Calculated properties

| formula | system | method | remark | result |
|---|---|---|---|---|
| the gas-phase reaction As(NMe2)2 → As(NMe2) + NMe2 | - | PBE0-D3(BJ) | not checked against measurements; a ground state's spin is unsure | DH_298 (bond dissociation enthalpy) 228.1 kJ mol⁻¹; molar reaction entropy Δ_rS_m at 298 K and 1 bar 168 J/(mol K) |
| the gas-phase reaction Bi(OH)3 → Bi(OH)2 + OH | - | CCSD(T)//PBE0-D3(BJ) | not checked against measurements | DH_298 (bond dissociation enthalpy) 331.5 kJ mol⁻¹ |
| gas-phase reaction WCl6 → WCl5 + Cl | - | PBE0-D3(BJ) | spin-orbit coupling is treated only roughly | DH_298 (bond dissociation enthalpy) 213.6 kJ mol⁻¹; molar reaction entropy Δ_rS_m at 298 K and 1 bar 158 J/(mol K) |
| the gas-phase reaction BiHMe2 → BiMe2 + H | - | PBE0-D3(BJ) | not checked against measurements | DH_298 (bond dissociation enthalpy) 240.3 kJ mol⁻¹; molar reaction entropy Δ_rS_m at 298 K and 1 bar 111 J/(mol K) |
| gas-phase reaction Ir(hfac)(CO)2 → Ir(hfac)(CO) + CO | hfac: hexafluoroacetylacetonato | ωB97M-V//PBE0-D3(BJ) | not checked against measurements | DH_298 (bond dissociation enthalpy) 275.7 kJ mol⁻¹; free energy change ΔG for the reaction at 298 K, 1 bar 227 kJ mol⁻¹; free energy change ΔG for the reaction at 500 K, 1 bar 193 kJ mol⁻¹; free energy change ΔG for the reaction at 700 K, 1 bar 159 kJ mol⁻¹ |
| gas-phase reaction WO2(OMe)2 → WO2(OMe) + OMe | - | CCSD(T)//PBE0-D3(BJ) | not checked against measurements | DH_298 (bond dissociation enthalpy) 446.2 kJ mol⁻¹ |
| gas-phase reaction HfF(OMe)3 → Hf(OMe)3 + F | - | CCSD(T)//PBE0-D3(BJ) | not checked against measurements | DH_298 (bond dissociation enthalpy) 668.4 kJ mol⁻¹ |
| gas-phase reaction SnH3(NCO) → SnH3 + NCO | - | ωB97M(2)//PBE0-D3(BJ) | not checked against measurements | DH_298 (bond dissociation enthalpy) 385.8 kJ mol⁻¹ |
| gas-phase reaction As(nPr)3 → As(nPr)2 + nPr | - | r2SCAN-D4//PBE0-D3(BJ) | - | DH_298 (bond dissociation enthalpy) 239.1 kJ mol⁻¹ |
| gas-phase reaction Zr(NHMe)(OMe)3 → Zr(OMe)3 + NHMe | - | r2SCAN-D4//PBE0-D3(BJ) | not checked against measurements | DH_298 (bond dissociation enthalpy) 351.2 kJ mol⁻¹ |
| gas-phase reaction NbCl4(OH) → NbCl4 + OH | - | CCSD(T)//PBE0-D3(BJ) | not checked against measurements | DH_298 (bond dissociation enthalpy) 343.9 kJ mol⁻¹ |
| gas-phase reaction RhCp(CO)2 → RhCp(CO) + CO | - | PBE0-D3(BJ) | not checked against measurements; a ground state's spin is unsure | DH_298 (bond dissociation enthalpy) 239.1 kJ mol⁻¹; molar reaction entropy Δ_rS_m at 298 K and 1 bar 155 J/(mol K) |